Calculated properties

At the r²SCAN+rVV10 level, tetragonal PbSO4 (I41/a) shows a net magnetization of 0.00 μ_B/atom.
At the DFT-r2SCAN level, monoclinic BaMn2AsO6 (Cm) shows a net magnetization of 0.00 μ_B/atom.
At the r²SCAN+rVV10 level, monoclinic RbPt2Br5 (C2/c) shows a net magnetization of 0.00 μ_B/atom.
At the r²SCAN+U level, rhombohedral Mn4O7 (R-3) shows a net magnetization of 0.00 μ_B/atom.
At the DFT-PBE level, orthorhombic Ba2MgCdGe2 (Pmc21) shows a net magnetization of 0.00 μ_B/atom.
According to r²SCAN+U, hexagonal InVF3 (P63mc) has a net magnetization of 0.00 μ_B/atom.
According to r²SCAN+D4, orthorhombic SiH2Cl2 (Cmc21) has a net magnetization of 0.00 μ_B/atom.
At the DFT-r2SCAN level, tetragonal Co8N (P4/mmm) shows a net magnetization of 1.55 μ_B/atom.
At the DFT-PBEsol level, triclinic KLiMn2O5 (P1) shows a net magnetization of 0.00 μ_B/atom.
According to DFT-r2SCAN, IrSn (P213) has a net magnetization of 0.00 μ_B/atom.
At the r²SCAN+U+rVV10 level, orthorhombic Li2VCl4 (Imma) shows a net magnetization of 0.00 μ_B/atom.
At the DFT-PBE level, wolframite-type GaTaO4 shows a net magnetization of 0.00 μ_B/atom.
According to DFT-PBE, FeCo2P2 (C2/m) has a net magnetization of 0.00 μ_B/atom.
According to r²SCAN+U, tetragonal KYCo2O5 (P-421m) has a net magnetization of 0.00 μ_B/atom.
According to DFT-r2SCAN, tetragonal Cu5ScS4 (P-42m) has a net magnetization of 0.00 μ_B/atom.
According to r²SCAN+U, orthorhombic AgFeO2 (Pna21) has a net magnetization of 0.00 μ_B/atom.
According to DFT-r2SCAN, BaPbTi2O6 (R3m) has a net magnetization of 0.00 μ_B/atom.
At the DFT-r2SCAN level, orthorhombic LaIrGe2Si (Imm2) shows a net magnetization of 0.00 μ_B/atom.
At the DFT-r2SCAN level, cubic ThO (Fm-3m) shows a net magnetization of 0.00 μ_B/atom.
According to DFT-r2SCAN, NdMnReO6 (P21) (remark: 4f moments left out) has a net magnetization of 0.00 μ_B/atom.
According to DFT-r2SCAN, Ba2SrMoO6 (P21/c) has a net magnetization of 0.00 μ_B/atom.
According to DFT-r2SCAN, Nb2RuSi (Cmmm) has a net magnetization of 0.00 μ_B/atom.
According to DFT-PBE, orthorhombic CsBaCl3 (Imma) has a net magnetization of 0.00 μ_B/atom.
At the r²SCAN+rVV10 level, rhombohedral KTaI3Cl3 (R3m) shows a net magnetization of 0.00 μ_B/atom.
According to DFT-PBE, Bi2O(SO4)2 (C2) has a net magnetization of 0.00 μ_B/atom.
According to r²SCAN+D4, triclinic S2Cl3 (P-1) has a net magnetization of 0.00 μ_B/atom.
According to DFT-r2SCAN, hexagonal VMn2Sb3 (P63/mmc) has a net magnetization of 0.79 μ_B/atom.
According to r²SCAN+rVV10, BaLaPS (P4/nmm) has a net magnetization of 0.00 μ_B/atom.
According to DFT-r2SCAN, monoclinic Na2NiFeO4 (P2/c) (remark: the magnetic order is undecided) has a net magnetization of 0.00 μ_B/atom.
At the DFT-PBE level, trigonal LiCoPdF6 (P-31c) shows a net magnetization of 0.22 μ_B/atom.
At the DFT-r2SCAN level, Gd6Cu2Al (Immm) shows a net magnetization of 0.00 μ_B/atom.
At the DFT-r2SCAN level, A-type Nd2O3 (remark: 4f moments left out) shows a net magnetization of 0.00 μ_B/atom.